DFT results

ZrFeNi4 (F-43m)
functional: LAK
near-Fermi-level density of states (DOS, window half-width ≈ 0.4 eV): 0.687 states/eV per atom
spin polarisation near the Fermi level: -48.48 %
max. atomic spin moment m_s: 3.290 Bohr magnetons

FrKCl2 (R-3m)
functional: r²SCAN+D3(BJ)
remark: doubtful
direction-averaged hole mass m_h (harmonic mean): 1.561 m_0

Zr3W3N4 (C2)
functional: PBEsol
mean atomic volume: 12.5 Å^3/atom

CBiO3 (R-3m), sheet, 2 layers
functional: HSE06+D3
mean NN distance: 1.530 Å
separation of the outermost nuclei along the surface normal: 9.438 Å
mean interlayer distance: 6.318 Å

CoNiZn2 (Fm-3m), (110) surface, 4.0 Å film
functional: PBEsol+DMFT
largest lasting magnetic moment of any d shell in the paramagnetic regime: 0.903 Bohr magnetons
maximum short-time (τ = 0) d-shell moment: 1.503 Bohr magnetons
mass enhancement m*/m: 2.899

Ti3VO8 (Immm), (010) surface, 9.7 Å film
functional: HSE06
max. atomic spin moment m_s: 0.854 Bohr magnetons

SrAg2Te2 (P-3m1)
functional: PBEsol
mean atomic volume: 28.0 Å^3/atom

Ba6Ni5O15 (R32), Mg dopant on a Ni site (site 3 of 3), 1 of 5 replaced
functional: PBEsol
calculated largest energy gap near the Fermi level: 0.864 eV
calculated E_LUMO − E_HOMO: 0.864 eV

LaY3Te4 (Cmmm), neutral Y vacancy (site 2 of 2), 32-atom cell, chemical potentials of the pure elements
functional: r2SCAN
formation energy E_f: 0.18 eV

Ag5Ga4 (I4/mmm), (110) surface, 14.0 Å film
functional: r2SCAN
remark: doubtful
near-Fermi-level density of states (DOS, window half-width ≈ 0.2 eV): 0.286 states/eV per atom

Sc3In5 (Cmmm)
functional: vdW-DF3-opt2
near-Fermi-level density of states (DOS, window half-width ≈ 0.4 eV): 0.652 states/eV per atom

ZrCoNiZn (F-43m), neutral Co antisite on the Ni site, calculated in a cell of 32 atoms
functional: r2SCAN
spin polarisation near the Fermi level: 44.65 %
max. atomic spin moment m_s: 1.163 Bohr magnetons

Rb3AuSn4(100) surface (Pmmn), 10.6 Å thick
functional: r2SCAN
surface energy γ: 0.29 J m⁻²

Hf3ZrS7Se (P3m1)
functional: LDA
calculated largest energy gap near the Fermi level: 0.455 eV
calculated E_LUMO − E_HOMO: 0.455 eV

Rh3Sn4, slab model of the (100) surface, t ≈ 12 Å, outermost Rh atoms replaced with Cu
functional: r2SCAN
work function: 4.39 eV

CsRbO2Cl(010) surface (Cm), 9.7 Å thick
functional: r²SCAN+D3(BJ)
remark: doubtful: the reference from which the result counts may be unsound
surface energy γ: 0.20 J m⁻²

CdGa2GeO6(001) surface (C2/c), 5.2 Å thick
functional: vdW-DF2
calculated smallest valence-to-conduction band gap at the same k-point: 1.641 eV

Pd8BiP3 (Cm)
functional: PET-MAD-S 1.6 (machine-learned potential)
formation energy from the elements: -0.40 eV atom⁻¹

Mg4LaZn8 (C2/m), neutral Zn antisite on the Mg site (site 1 of 2), calculated in a cell of 26 atoms
functional: HSE06
near-Fermi-level density of states (DOS, window half-width ≈ 0.4 eV): 0.239 states/eV per atom

Cs3CdH5 (I4/mcm), neutral Cd vacancy, 36-atom cell, chemical potentials of the pure elements
functional: HSE06
formation energy E_f: 1.25 eV

orthorhombic barium titanium oxide, Ru dopant on a Ti site, 1 of 6 replaced
functional: MACE-MPA-0+D3(BJ) (machine-learned potential)
substitutional energy: 6.76 eV

Mg2Zn3S2O3 (P1)
functional: MACE-MPA-0+D3(BJ) (machine-learned potential)
v_t (polycrystal): 2.600 km s⁻¹
Debye temperature from elastic constants: 355.2 K

La2Sc (Immm)
functional: PET-OMat-S (machine-learned potential)
mean atomic volume: 32.8 Å^3/atom

HfSn3S7Te (P3m1), In dopant on a Hf site, 1 of 4 replaced
functional: r²SCAN+D3(BJ)
substitutional energy: 4.37 eV